Simulation summary

[DFT-PBEsol] tetragonal SrTi2ZrO6 in P4/mmm, at 12 GPa: change in volume = -5.300 %
[DFT-PBE] tetragonal GeSb2S4 in I-4m2, at 2 GPa: change in volume = -3.181 %
[DFT-PBE] rhombohedral AgNiAsBr in R3m, at 1.5 GPa: change in volume = -2.526 %
[PBE+D3(BJ)] LiMo3S6 in P-3m1, at 3 GPa: change in volume = -4.168 %
[PBE+D3(BJ)] TaWAs2Cl2 in P-6m2, at 4 GPa: change in volume = -5.688 %
[DFT-PBEsol] K2NiF4-type Ca2GeO4 in I4/mmm, at 10 GPa: change in volume = -5.761 %
[DFT-PBE] trigonal NiAu2InSn in P3m1, at 4.5 GPa: change in volume = -4.973 %
[DFT-PBEsol] tetragonal KNaFeF4 in I4mm, at 9 GPa: change in volume = -12.79 %
[DFT-PBE] tetragonal TaVO5 in I4mm, at 4 GPa: change in volume = -2.805 %
[DFT-PBEsol] rhombohedral CaAl2HfO6 in R32, at 3 GPa: change in volume = -1.483 %
[DFT-PBEsol] Ti2InC in P63/mmc, at 12 GPa: change in volume = -7.026 %
[DFT-PBEsol] trigonal SnPb5C4Ge2 in P3m1, at 1 GPa: change in volume = -1.544 %